Simulation summary

At the LAK on r2SCAN geometries level, a Ga atom (neighbours O at 1.88, 1.95, 1.97 and 2.05 Å; nearest metal Zn at 2.76 Å; 2.64 Å from the defect) with the most spin in its sphere at an O vacancy holding one H (charge 0; as H on metal; the missing O was bonded to 2 Ga and 1 Zn; nearest metals Zn at 1.6 Å, Ga at 2.0 Å, Ga at 2.6 Å, Ga at 3.2 Å and Zn at 3.2 Å) in amorphous GaZnO_x (Ga/Zn = 1/2) (remark: not checked against measurements; a learned potential made the glass; it may ionize in a larger cell; the isotropic part lacks core polarization; this form is never the stable one in HSE06) shows an isotropic ⁶⁹Ga hyperfine coupling of 1806 MHz, a principal ⁶⁹Ga hyperfine value (smallest in size) of 1743 MHz, a principal ⁶⁹Ga hyperfine value (middle in size) of 1747 MHz and a principal ⁶⁹Ga hyperfine value (largest in size) of 1927 MHz.
According to r2SCAN on HSE06 geometries, Ca on Al's site next to Zr on Al's site in wurtzite AlN (P63mc) (charge +1, spin 1/2, about C1 symmetry, nucleus: Ca with 5 N at 2.16 to 2.76 Å, part of the defect, 2.19 Å from the atom with the most spin) has a net spin on the atom (in its Voronoi cell) of 0.046 electrons.
According to CCSD(T)//ωB97X-D3(BJ), the gas-phase protolysis Ga(CH3)2F + HF → Ga(CH3)F2 + CH4 has a reaction enthalpy at 298 K of -95.1 kJ/mol.
According to r2SCAN+rVV10 on r2SCAN geometries, interstitially incorporated Ru in amorphous GeO2 (charge +1, Fermi level at mid-gap, mean over cells' lowest sites) (remark: not checked against measurements; a learned potential made the glass) has a solution energy (against bulk Ru) of 2.11 eV and a solution energy (against a free Ru atom) of -4.56 eV.